Computed values

crystal; case; functional; remark; result
elementary step AlCl₃* → AlCl₂* + Cl* on RhAl(110) (Al/Rh termination, PF₃ precoverage 3.0 nm⁻²); supercell area of 1.01 nm²; harmonic transition-state theory on RPBE//rev-vdW-DF2; "the layer rearranges into a higher form than its reference, and a lower one may exist; no saddle was found on the path; may be too fast, as any rise to the separated fragments isn't counted"; "log10 of the forward rate constant in s⁻¹ (200 °C) 8.9; log10 of the forward rate constant in s⁻¹ (300 °C) 9.8; log10 of the forward rate constant in s⁻¹ (400 °C) 10.4; log10 of the reaction probability per collision from the gas (300 °C, if the layer doesn't block it) -3.5"
gaseous RuF2Cl; name: chlorodifluororuthenium; binary-encounter-Bethe (BEB) theory on G0W0 levels//ωB97X-D3(BJ); not checked against measurements; "electron-impact ionization rate coefficient (Maxwellian electrons, kT = 2 eV) 1.6e-16 m³/s; electron-impact ionization rate coefficient (Maxwellian electrons, kT = 3 eV) 1.5e-15 m³/s; electron-impact ionization rate coefficient (Maxwellian electrons, kT = 5 eV) 1.1e-14 m³/s; electron-impact ionization rate coefficient (Maxwellian electrons, kT = 10 eV) 6.5e-14 m³/s"